First-principles data

| crystal | space group | functional | remark | net magnetization [μB/atom] |
|---|---|---|---|---|
| Tl3In2Cl7 | P1 | optB86b-vdW | - | 0.00 |
| CsTi2OTe2 | P4/mmm | r2SCAN+rVV10 | - | 0.00 |
| Cs2Li2ZrPo4 | C2/m | DFT-r2SCAN | - | 0.00 |
| Mg2IrH3 | Fmm2 | DFT-r2SCAN | - | 0.00 |
| TlAs | R-3m | DFT-r2SCAN | - | 0.00 |
| Cu2TiTe3 | C2/m | r2SCAN+rVV10 | - | 0.00 |
| Pb4CdTe5 | R-3m | r2SCAN+rVV10 | - | 0.00 |
| SrZrN2 | P4/mmm | DFT-r2SCAN | the magnetic order is undecided | 0.17 |
| YCuZnP2 | P2/m | DFT-r2SCAN | - | 0.00 |
| half-Heusler MgPdSb | F-43m | DFT-PBE | - | 0.00 |
| K2ZnH4 | Pnma | rev-vdW-DF2 | - | 0.00 |
| Nb2Be2Al | P4/mbm | DFT-r2SCAN | - | 0.00 |